According to rev-vdW-DF2, the reaction CH2NC(CH3)NC* + O* → CHNC(CH3)NC* + OH* on Co(0001) (remark: not checked against measurements) has a surface reaction energy ΔE, each adsorbate in its own cell of 0.07 eV.
According to r2SCAN+rVV10, a parallel bilayer of SnS2 on ZrS2 with its upper layer shifted 1/6 of the cell's long diagonal from AbC CaB stacking (sites lettered from the bottom, anions in capitals, strained to a common lattice, AbC AbC is at 1/3) (remark: not checked against measurements) has a stacking energy relative to AbC AbC of 47.63 meV per unit cell, an interlayer distance between facing atomic planes of 3.386 Å and a Δφ (electrostatic potential in vacuum, above minus below) of 71.7 mV.
According to r2SCAN+rVV10//rev-vdW-DF2, the reaction CH3C(C)NC* → CH3CC* + CN* on Ni(111) (remark: the same calculation in rev-vdW-DF2 missed its lab check) has an activation barrier relative to the adsorbed reactant of 0.89 eV.
According to DFT (PBEsol), HfO2 (polar orthorhombic Pca2₁) doped with Sr on 3.12% of the cation sublattice and charge-balanced by vacancies on 1.56% of O sites ((111) film with εxx = εyy = +2% in the film plane, one quasirandom Hf31SrO63 supercell, monodomain, index 1 for the long axis, index 3 for the polarization direction relative to fluorite) (remark: not checked against measurements) has a C11 of 295 GPa, a C22 of 358 GPa, a C33 of 359 GPa, a C23 of 111 GPa, a C13 of 84 GPa and a C12 of 109 GPa.